Calculated properties

We ran r2SCAN on tetragonal TiCo2Zn in P4/mmm and found that its interband ε_2 at 0.5 eV is 12, its interband ε_2 at 0.75 eV is 6.3, its interband ε_2 at 1 eV is 7.9, its interband ε_2 at 1.25 eV is 22, its interband ε_2 at 1.5 eV is 30 and its interband ε_2 at 2 eV is 30.